DFT results

Mn2OCl2 (F222) / r2SCAN / mean atomic volume 20.3 A^3/atom